Calculated properties

1. a-InGaZnO4 at a low density of 5.53 g/cm³, In atom (bonded to 5 O at 2.04 to 2.34 Å), defect-free quenched configuration #2: r²SCAN with semicore states (remark: such values missed their lab check, which had only other elements; a learned potential made the glass; the sign means little, as η is near 1) C_Q (e²qQ/h) of ¹¹⁵In 292 MHz